Within RPBE, YFe4Al8 in #139 is found to have a magnetic moment of 0.42 μB per atom.